Calculated properties

| Crystal | System | Functional | Orientationally averaged lattice thermal conductivity κ_lat with boundary scattering in 20 nm grains and the mass of one element changed (r²SCAN-BTE, T = 300 K) [W/(m K)] |
|---|---|---|---|
| wurtzite-derived MoZn3N4 | temperature: 300, grain: 20, mass of: Zn, mass: 24.3 | Boltzmann equation in r2SCAN, with Zn's mass set to 24.3 | 6.25 |